Simulation summary

Sc2InGa3N6 (Pm), (001) in-plane biaxial strain of +2%, no out-of-plane cell relaxation / PBEsol (remark: doubtful: the gap is so narrow that the bands may be inverted) / electron band mass 0.23 mₑ
SnC (P63mc) / PET-OMat-S (machine-learned potential) / ΔEf 0.74 eV/atom
MoSe2, sheet, -0.5% biaxial strain in its plane / PBE / computed smallest direct gap 1.506 eV
L10 IrMn, +2.4% isotropic strain within the (110) plane / SCAN / net spin moment 0.00 μ_B/atom
InScSe3 (P63/mmc) / MACE-MPA-0 (machine-learned potential) (remark: without LO-TO splitting) / highest-frequency Γ mode without LO–TO splitting 287 1/cm
PtNi3Si4 (Pm) / PBEsol / atomic volume 12.6 Å³ per atom
orthorhombic platinum silicide / r²SCAN / longest Pt bond length in the first coordination shell 2.927 angstrom
PbGe9 (Imm2) / SCAN / ΔEf 0.07 eV/atom
2H-CuInO2 (P63/mmc), +1% uniaxial strain along [0001] / PBEsol (remark: doubtful: the gap is so narrow that the bands may be inverted) / hole conductivity effective mass (directional harmonic mean) 2.708 mₑ
BaSrCaMgSi2O8 (P3m1), -1.5% uniaxial strain along [0001] / rigid-ion Morse (force field) / E(ε) − E(0) 2.073 meV per atom / uniaxial stress (+ tensile, − compressive) -3.428 GPa
Sc2SSeTe (R3m) / LDA / atomic volume 23.8 Å³ per atom
TaMo3S8 (Pmm2), -0.8% strain applied along the [001] axis / PBE+D3(BJ) / atomic volume 17.5 Å³ per atom
MgFBr (P63/mmc), +2.4% uniaxial strain along [1-100], other dimensions held / r²SCAN / hole conductivity effective mass (directional harmonic mean) 1.694 mₑ / E(ε) − E(0) 1.321 meV per atom / uniaxial stress (+ tensile, − compressive) 0.987 GPa
SnReS3Se (P3m1), +0.75% isotropic strain within the (0001) plane / PBE+D3(BJ) / N(E) within ~0.4 eV of EF 0.406 states/eV per atom / E(ε) − E(0) 1.440 meV per atom / mean in-plane normal stress in the tension-positive convention 1.486 GPa
Ni2NF (P-4m2) / PET-MAD-S 1.6 (machine-learned potential) / atomic volume 10.2 Å³ per atom
In2Al2P3Sb (Cmm2) / PET-OMAD-S (machine-learned potential) / atomic volume 24.8 Å³ per atom